First-principles data

According to HSE, Bi2MgS4 (Fd-3m) has a formation energy per atom of -0.66 eV/atom.